Calculated properties

When Y8GaGe3Se4 (space group R-3m) is calculated with r2SCAN+rVV10, the L* (CIELAB colour) is 65, the CIE 1976 a* coordinate is 1, the CIELAB b* (+ yellow, − blue) is 2 and the C* (CIELAB color) is 2.
We ran DFT-r2SCAN on BaAu3Al4 (space group P4/mmm) and found that its L* (CIELAB colour) is 77, its CIE 1976 a* coordinate is 12, its CIELAB b* (+ yellow, − blue) is 7 and its C* (CIELAB color) is 14.
We ran DFT-r2SCAN on TiMn2Fe (space group F-43m) and found that its L* (CIELAB colour) is 82, its CIE 1976 a* coordinate is 0.00, its CIELAB b* (+ yellow, − blue) is 1 and its C* (CIELAB color) is 1.
We ran DFT-r2SCAN on LaYGa2 (space group P4/mmm) and found that its L* (CIELAB colour) is 84, its CIE 1976 a* coordinate is -2, its CIELAB b* (+ yellow, − blue) is 2 and its C* (CIELAB color) is 3.
When Ti3CoPt2 (space group P4/mmm) is calculated with DFT-r2SCAN, the L* (CIELAB colour) is 77, the CIE 1976 a* coordinate is 4, the CIELAB b* (+ yellow, − blue) is 5 and the C* (CIELAB color) is 6.
When LuPb2 (space group I4/mmm) is calculated with DFT-r2SCAN, the L* (CIELAB colour) is 88, the CIE 1976 a* coordinate is -1, the CIELAB b* (+ yellow, − blue) is 5 and the C* (CIELAB color) is 5.
When Y2Pd2In (space group Immm) is calculated with DFT-r2SCAN, the L* (CIELAB colour) is 76, the CIE 1976 a* coordinate is 2, the CIELAB b* (+ yellow, − blue) is 13 and the C* (CIELAB color) is 14.
We ran DFT-r2SCAN on MnFe2B4 (space group Immm) and found that its L* (CIELAB colour) is 79, its CIE 1976 a* coordinate is -2, its CIELAB b* (+ yellow, − blue) is 7 and its C* (CIELAB color) is 7.
We ran DFT-r2SCAN on Mg2Ni5Si4 (space group Fmmm) and found that its L* (CIELAB colour) is 77, its CIE 1976 a* coordinate is 0.00, its CIELAB b* (+ yellow, − blue) is 5 and its C* (CIELAB color) is 6.
When TiNi6Ge (space group P4/mmm) is calculated with DFT-r2SCAN, the L* (CIELAB colour) is 85, the CIE 1976 a* coordinate is 3, the CIELAB b* (+ yellow, − blue) is 2 and the C* (CIELAB color) is 4.
When HfNb2Ga4 (space group I4/mmm) is calculated with DFT-r2SCAN, the L* (CIELAB colour) is 74, the CIE 1976 a* coordinate is 5, the CIELAB b* (+ yellow, − blue) is -3 and the C* (CIELAB color) is 6.
When La3InO3 (space group C2/m) is calculated with DFT-r2SCAN, the L* (CIELAB colour) is 65, the CIE 1976 a* coordinate is 6, the CIELAB b* (+ yellow, − blue) is 3 and the C* (CIELAB color) is 7.
When NbS (space group Pnma) is calculated with DFT-r2SCAN, the L* (CIELAB colour) is 76, the CIE 1976 a* coordinate is 2, the CIELAB b* (+ yellow, − blue) is -2 and the C* (CIELAB color) is 3.
When YCuAg (space group P2_1/c) is calculated with DFT-r2SCAN, the L* (CIELAB colour) is 81, the CIE 1976 a* coordinate is 0.00, the CIELAB b* (+ yellow, − blue) is 11 and the C* (CIELAB color) is 11.
We ran DFT-r2SCAN on ZrZn2 (space group P6/mmm) and found that its L* (CIELAB colour) is 74, its CIE 1976 a* coordinate is 0.00, its CIELAB b* (+ yellow, − blue) is 5 and its C* (CIELAB color) is 5.
We ran DFT-r2SCAN on LiTa2Ru3 (space group P4/mmm) and found that its L* (CIELAB colour) is 79, its CIE 1976 a* coordinate is 0.00, its CIELAB b* (+ yellow, − blue) is 1 and its C* (CIELAB color) is 1.